Crystal & Space group & Functional & Result \\
\hline
AuMgRhSc & F-43m & DFT-r2SCAN & CIE L* 72; CIE 1976 a* coordinate 10; b* value 4; chroma (C*ab) 10 \\
Cu2PdTi & Pmmn & DFT-r2SCAN & average Ti Bader charge 1.49 e; average Pd Bader charge -0.92 e; average Cu Bader charge -0.29 e \\
GaRh2Sr3 & Pnma & DFT-r2SCAN & Rh–Ga nearest-neighbor distance 2.45 Å; Sr–Rh nearest-neighbor distance 3.04 Å \\
Al4Nb2Y & I4/mmm & DFT-r2SCAN & volume 18.5 Å3/atom \\